At the ωB97M-V/SMD//B3LYP-D4 level, the aqueous-phase scission of the Si-C linkage by F⁻ in the SiF3-CH3 cluster representing a low-κ organosilicate dielectric (no further explicit waters, etchant at 1 mol/L, associative path) (remark: this method missed its lab check; rough, as its top isn't a saddle; B3LYP-D4 and ωB97M-V disagree, so the saddle may be misplaced; with so few waters the barrier may be far off) shows a common logarithm of the transition-state theory (TST) rate per bond per second in 1 molar etchant at 25 °C of -29.8 and a per-bond log_10(k_TST/L mol⁻¹ s⁻¹) at 25 °C in the dilute limit of -15.1.
At the PBEsol on r2SCAN+rVV10 geometries level, an unsupported 6-cation-layer Hf0.5Zr0.5O2 (101) slab cleaved from the tetragonal P42/nmc phase (indexed on a 3.6 × 3.6 × 5.2 Å cell, Hf and Zr in alternate planes, with 2 H2O taken up on each face, doped with 2 La for Hf and 1 O vacancy per 45 Å² cell, dopants in the outermost cation layer at the face with the higher vacuum level before doping) (remark: the same calculation in r2SCAN+rVV10 missed its lab check; includes a lasting rearrangement of the host; the doped film is only metastable with the dopants in the middle) shows a segregation energy E_seg relative to the centre of the film (negative if favourable) of -0.513 eV per La.
At the r2SCAN ΔSCF level, a Ga atom (with a share of the trapped electrons; neighbours O at 1.88, 1.92 and 2.06 Å; nearest metal Ga at 2.54 Å; 1.38 Å from the defect) at an O vacancy holding one H (charge -1; as H on metal; the missing O was bonded to 3 Ga; nearest metals Ga at 1.4 Å, Ga at 1.5 Å, Ga at 2.6 Å, Ga at 2.8 Å and Ga at 3.4 Å) in Ga2O3 (amorphous) (remark: not checked against measurements; a learned potential made the glass; the structure isn't a minimum in HSE06; metals trap two of the electrons; without the cell's charged background, about 0.2 eV higher per unit of positive charge) shows a Ga 2p core-level binding energy shift relative to the Ga average in the defect-free film of -0.38 eV.
According to LC-ωPBE-D3(BJ)/SMD//B3LYP-D4, the Si–Si bond-breaking reaction between OH⁻ and Si(OH)3-Si(SiH3)2GeH3, a cluster model for SiGe, in water (3 further explicit waters, etchant at 1 mol/L, associative path) (remark: this method missed its lab check; the change with temperature is unreliable) has a common logarithm of the transition-state theory (TST) rate per bond per second in 1 molar etchant at 80 °C of 4.4.
At the CCSD(T)//ωB97X-D3(BJ) level, the gas-phase dissociative electron attachment e⁻ + LaCl2(NHtBu) → LaCl(NHtBu) + Cl⁻ (remark: not checked against measurements) shows a thermochemical threshold E_th(0 K) of 1.76 eV.
At the BEEF-vdW on rescaled rev-vdW-DF2 geometries level, interstitial nitrogen just below the aluminum-terminated (110) surface of Al3Ti (the most weakly bound atom of an adsorbed layer of 10.0 N atoms/nm² (7 per cell), with the others left on the surface, most stable site up to 2.15 Å deep) (remark: the same calculation in rev-vdW-DF2 missed its lab check on pure metals; the layer reconstructs the surface, and other reconstructions may be lower; a whole plane shifted sideways, so it may depend on the slab's size; metastable, as a structure with a displaced host atom lies lower; reference state: metastable, as a structure with a displaced host atom lies over 1 eV lower) shows a relative energy (on-surface nitrogen taken as zero) of -0.83 eV.
According to r2SCAN with HSE06 band edges + a hydrogenic model with r2SCAN's band mass, S on Sb's site in Al8SbAs7 (F-43m) (an ordered alloy) (remark: this method missed its lab check) has a (+/0) charge transition level above the VBM of 1.62 eV and a (+/0) charge transition level below the CBM of 0.03 eV.
At the DD-PBE0 on HSE06 geometries level, a defect pair of a vanadium dopant on a Si site and a B dopant on a Si site in 4H-silicon carbide (4H polytype, charge -1, spin 1/2, on the hexagonal site of Si and the quasi-cubic site of Si, about C1 symmetry, nucleus: Si with 4 C at 1.86 to 1.89 Å, 3.09 Å from the atom with the most spin) shows a ∫(ρ↑ − ρ↓) dV over the atom's Voronoi cell of 0.009 electrons.
At the r2SCAN+rVV10 level, a surface N atom (bonded to H and 2 Si; 0.3 Å below the adsorbate-free surface's top heavy atom) beside reacted SiMe2(NMe2)2 (split into C6H17N2Si (on N and Si) and H (on N)) on clean β-Si3N4(0001) slab (coverage 0.67 per nm²) (remark: the surface is metastable, as it has a lower form; other products may be lower) shows a N–H bond length of 1.01 Å, a shortest N–Si bond length of 1.68 Å and a maximum N–Si bond length of 1.73 Å.
At the r2SCAN+rVV10 level, an O atom (bonded to C; one of 7 alike) of intact adsorbed Co2(CO)8 on bare CoSi2(111), ending in a Si-Co-Si trilayer (coverage 0.91 per nm²) (remark: at best metastable, as a reacted form is lower) shows an O–C bond length of 1.14 Å and a Δz above the uppermost heavy atom of the adsorbate-free surface of 5.7 Å.
At the r2SCAN meta-GGA level, the (101) surface plane of tetragonal vanadium trialuminide (I4/mmm) (D022 structure, 17.0 Å slab, relaxed in the 1×1 cell, cut between atomic planes 0.85 Å apart, with Al outermost on both sides, on one of the slab's two faces, for the Al atom 0.72 Å below the outermost atom) (remark: r2SCAN probably overstates the clean faces' magnetism) shows an atomic displacement along the outward surface normal from the bulk-truncated position of 0.04 Å, an in-plane displacement from the bulk position of 0.05 Å, a net Bader charge of 0.03 e, a closest Al–Al separation of 2.679 Å and an atomic magnetic moment of 0.00 Bohr magnetons.
At the one-shot HSE06 on r2SCAN+rVV10 orbitals and geometries level, a free-standing (-111) film of 6 cation layers cut from monoclinic (P21/c) ZrO2 (bare, doped with 2 N for O and 1 O vacancy per 44 Å² cell, dopants in the second cation layer) (remark: not checked against measurements; includes a move of the O vacancy to the surface) shows an energy of solution of nitrogen from NH3, releasing H2O of 2.513 eV per N.
At the HSE06 hybrid DFT level, one F atom replacing one O atom in amorphous In-Ga oxide (In:Ga atomic ratio 1:1) (mean over 3 sites with 2 In + 1 Ga around the defect's anion, Fermi level at the conduction band minimum, against ½F2 and ½O2) (remark: a learned potential made the glass; not checked against measurements; some sites trap no further electrons) shows an E_form, charge state +1 of -0.77 eV.
According to HSE06 hybrid DFT, CH3-for-Te substitution in a suspended 2H-MoTe2 monolayer (remark: the same atoms are lower as another defect; not checked against measurements) has a formation energy when neutral (from graphite, H2 gas and solid Te) of 2.25 eV.
At the DD-PBE0 level, V_O in a-Sn-Zn-O (Sn:Zn = 1:2) (mean over sites) (remark: a learned potential made the glass; leaves out levels buried in the valence band, so may be too shallow; some of its traps are shallow in r2SCAN, and may ionise in a larger cell) shows an E_d − E_C (filled KS defect level), q = 0 of -2.14 eV.
According to LC-ωPBE-D3(BJ)/SMD//B3LYP-D4, acidic W–O hydrolysis (cluster: WO2(OH)-OWO2OH, model for: WO3, etchant: aq. H3O⁺) (no further explicit waters, etchant at 1 mol/L, hydrolysis) (remark: this method missed its lab check; rough, as its top isn't a saddle; the metal has fewer neighbors than in many solids, so may react far more easily than its film; the metal may hold too few waters; with so few waters the barrier may be far off; ωB97M-V's barriers on metals are below measured ones; forms with a further bridge, which can be much lower, were left out) has an effective activation Gibbs energy at 25 °C (maximum rise above the lowest preceding minimum, reactants included) of 34.9 kJ mol⁻¹ and a common logarithm of the transition-state theory (TST) rate per bond per second in 1 molar etchant at 25 °C of 6.7.
According to DD-PBE0 on HSE06 geometries, Hf on Al's site next to a vacancy of Al in wurtzite AlN (P63mc) (charge 0, spin 1, about Cs symmetry) has a summed spin population Σρ(Al) of 0.02 electrons, a summed spin population Σρ(Hf) of 0.00 electrons and a summed spin population Σρ(N) of 1.98 electrons.
According to HSE06-D3(BJ)//r2SCAN+rVV10, the reaction O-H* + AlMe3 → O-AlMe2* + CH4 (first ligand exchange) on hydroxylated hexagonal La2O3(0001) at a coverage of 10.0 OH per nm² (1.20 nm² cell) (remark: not checked against measurements) has an adsorption energy before reaction (negative if bound) of -2.47 eV.
According to rev-vdW-DF2, the band of the bend of SiH bonded to three Si (the higher in wavenumber of 2 such; one mode per cell) at the reacting site after the step Si2H6(g) → SiH3* + SiH3* (at two bonded surface atoms (bare Si and bare Ge)) on Si(110) surface with all other sites capped by H (1.3 nm² cell) (remark: not checked against measurements; the product may have lower forms) has an out-of-plane IR intensity per cell of 0.0 km/mol.
According to ωB97M-V//ωB97X-D3(BJ), the gas-phase oxidative addition RhCl3 + Cl2 → RhCl5 (remark: this method missed its lab check on activation energies; a ground state's spin is unsure; spin-contaminated) has a Δ‡H at 298 K (singlet PES, referenced to separated reactants) of 63.7 kJ mol⁻¹.
According to TASK on r2SCAN geometries, heavily doped InGaZnO4 (R3m) in which 1.4×10²¹ tantalum atoms per cm³ replace 11.1% of the zinc atoms (crystal with Ga and Zn in separate layers, periodic array of neutral dopants, at the undoped r2SCAN lattice, site symmetry m, no spin-orbit coupling) (remark: not checked against measurements; another form is close in energy, and other methods may prefer it; one dopant per cell can't show mixed charge states) has a number of free electrons per dopant atom of 2.
At the r2SCAN with HSE06 band edges level, a vanadium dopant on an In site in cubic ordered In0.25Al0.75P (P-43m) (an ordered alloy) (remark: less sure for a partly filled d or f shell; the host's gap may be too narrow; this method missed its lab check) shows a (+/0) charge transition level above the VBM of 0.33 eV, a (+/0) charge transition level below the CBM of 2.07 eV, a (0/−) charge transition level above the VBM of 2.06 eV and a (0/−) charge transition level below the CBM of 0.34 eV.
At the r2SCAN+rVV10 level, a CuInP2Se6 monolayer with the CuInP2S6 prototype structure (at +2% biaxial strain, uniform polarization reversal at fixed lattice, starting with the dipole pointing up, s is the path length over all atoms) (remark: not checked against measurements) shows a vacuum-to-vacuum electrostatic potential step (top minus bottom, s = 0.24 Å) of 0.35 V, a vacuum-to-vacuum electrostatic potential step (top minus bottom, s = 0.49 Å) of 0.32 V, a vacuum-to-vacuum electrostatic potential step (top minus bottom, s = 0.75 Å) of 0.25 V, a vacuum-to-vacuum electrostatic potential step (top minus bottom, s = 1.07 Å) of 0.15 V, a vacuum-to-vacuum electrostatic potential step (top minus bottom, s = 1.34 Å) of 0.07 V and a vacuum-to-vacuum electrostatic potential step (top minus bottom, s = 1.59 Å) of 0.00 V.
At the DFT (PBEsol) level, the band of the Hf-Cl stretch of Cl bonded to Hf (mixed with the torsion of OH bonded to Si; one mode per cell) at the reacting site after the step O-HfCl3* + O → O-HfOCl2* + Cl (earlier: HfCl4 binds at O-H and loses Cl as HCl) on (101)-oriented alpha-cristobalite SiO2 with 4.9 Q3 Si-OH surface sites per nm² (1.6 nm² cell) (remark: not checked against measurements; the product may have lower forms; less sure, as it couples to atoms that were held) shows an out-of-plane IR intensity per cell of 0.8 km/mol.